DFT results

| Formula | Space group | Case | Method | Remark | Isotropic ⁹⁵Mo hyperfine coupling a [MHz] | Axial ⁹⁵Mo hyperfine coupling b (A∥ = a + 2b) [MHz] |
|---|---|---|---|---|---|---|
| diamond-cubic germanium | #227 | point defect Mo_Ge, at the measured lattice, charge 0, spin 1, about Td symmetry, nucleus: Mo with 4 Ge at 2.48 to 2.49 Å, part of the defect and with the most spin | hybrid DFT (HSE06) | transition-metal guests' couplings missed their lab check; the orbital term is left out, and may be large | 38.3 | 0.00 |